DFT results

We ran HSE06 ΔSCF on r2SCAN geometries on O on N's site next to a vacancy of B in h-BN [P63/mmc] (at the measured lattice, charge -2, atom: B with 1 O at 1.37 Å and 2 N at 1.45 Å, 1.4 Å from the defect) (remark: such values missed their lab check, which had only other elements) and found that its B 1s core-level shift relative to the perfect crystal is -0.58 eV.
We ran r2SCAN ΔSCF on r2SCAN+rVV10 geometries on a B atom (in B2H6; bonded to 3 H, and to O of the surface) of reacted B2H6 (rearranged) on amorphous Al2O3 with 7.2 OH per nm² (coverage 0.90 per nm²) (remark: not checked against measurements; one small patch, and a learned potential made the glass; the surface is metastable, as it has a lower form; other products may be lower) and found that its B 1s binding energy shift relative to B bonded to 4 H and B in gas-phase B$_2$H$_6$ is -1.28 eV, its initial-state B 1s binding energy shift with respect to B bound to 4 H and another B in gaseous B$_2$H$_6$ is 0.01 eV and its final-state contribution to the B 1s core-level shift relative to B bonded to 4 H and B in gas-phase B$_2$H$_6$ is -1.29 eV.
When the complex formed by a substitutional boron impurity at the silicon site and the nitrogen vacancy in β-Si$_3$N$_4$ (charge 0, on the N site with 3 Si at 1.73 Å, atom: B with 3 N at 1.47 to 1.50 Å, part of the defect) is calculated with HSE06 ΔSCF on r2SCAN geometries (remark: such values missed their lab check, which had only other elements), the B 1s BE shift referenced to the boron-on-silicon defect with charge -1 is 0.59 eV.
We ran PBEsol ΔSCF on r2SCAN+rVV10 geometries on a B atom (in BCl3HHfO2; bonded to 2 O, and to O of the surface) of the adsorbed product of the step B-O-H* + HfCl4 → B-O-HfCl3* + HCl (earlier: BCl3 binds at O-H and loses Cl as HCl, then H2O replaces the grafted group's Cl with OH, releasing HCl (twice)) on α-cristobalite SiO$_2$(101) surface with 4.9 single silanol groups per nm² (adsorption density 0.61 nm⁻²) (remark: not checked against measurements; the product may have lower forms) and found that its B 1s CLS relative to B coordinated to 3 Cl in an isolated BCl$_3$ molecule is -1.22 eV.
We ran r2SCAN ΔSCF on B on C's site next to interstitial O in 4H-SiC [P63mc] (4H polytype, charge -1, on the C site with 4 Si at 1.89 Å, atom: B with 1 O at 1.43 Å and 3 Si at 1.89 to 1.90 Å, part of the defect) (remark: such values missed their lab check, which had only other elements) and found that its B 1s BE shift referenced to the boron-on-silicon defect with charge -1 is -3.09 eV, its initial-state B 1s binding-energy shift with respect to the B_Si defect with charge -1 is -3.06 eV and its final-state screening term in ΔE$_B$(B 1s) relative to B_Si(q = -1) is -0.03 eV.
We ran HSE06 ΔSCF on r2SCAN geometries on the complex formed by substitutional boron and substitutional bismuth in diamond cubic Si (charge 0, atom: B with 3 Si at 2.06 to 2.07 Å and 1 Bi at 2.40 Å, part of the defect) (remark: such values missed their lab check, which had only other elements; one k-point can split like atoms by about 0.3 eV) and found that its B 1s BE shift referenced to the boron-on-silicon defect with charge -1 is 0.71 eV.